Pt$_{2}$B (P6$_{3}$/mmc), (10$\bar{1}$1) slab, 4.9 Å film | r2SCAN (remark: doubtful) | average DOS within approximately ±0.2 eV of the Fermi level 0.418 states/eV per atom